Calculated properties

PBEsol ΔSCF on r2SCAN+rVV10 geometries predicts that a surface Mo atom (bonded to O and 10 Mo, and to Cl of the adsorbate; 1.1 Å below the adsorbate-free surface's top heavy atom) beside intact adsorbed MoOCl4 on Mo(110)-(2×1)-O (θ = 1/2, 3-fold hollow sites) (adsorbed at an areal density of 0.89/nm²) (remark: its lab check passed, but had no case like this; partly dissociated, with a bond stretched by over 18%; at best metastable, as a reacted form is lower) has a Mo 3d5/2 binding energy (referenced to the Fermi level, calibrated to one measured line) of 228.15 eV and a ΔEB(Mo 3d5/2) relative to the substrate line of 0.25 eV.